DFT results

Q: What does DFT-PBE give for PtNi2CoAl2 (P4mm, #99)?
A: The resistivity times mean free path, ρλ (mean over directions) is 10.42 10⁻¹⁶ Ω m², the resistivity times mean free path, ρλ (in the basal plane) is 8.621 10⁻¹⁶ Ω m² and the resistivity times mean free path, ρλ (along c) is 17.86 10⁻¹⁶ Ω m².

Task: estimate the MACE-MPA-0+D3(BJ) (machine-learned potential) result for BaO6BrCl (Cc, #9).
Answer: volume 18 Å³ per atom

Task: estimate the PBE+U result for K2Ag4Co2O5 (P2_1/c, #14).
Answer: volume 18 Å³ per atom

Q: What does HSE06@PBE give for a nanosheet of SnPbSeTe?
A: The calculated smallest direct gap is 0.742 eV.